Simulation summary

crystal & space group & case & theory & result \\
\hline
trigonal Zn2STe & P3m1 & -1% (0001) biaxial strain & Stillinger-Weber (force field) & energy relative to the unstrained cell 3.274 meV/atom; mean in-plane stress, positive in tension -2.213 GPa \\
SrAl2Ga2 & P-3m1 & - & GGA-PBEsol & phonon-limited resistivity at 300 K 26 μΩ cm \\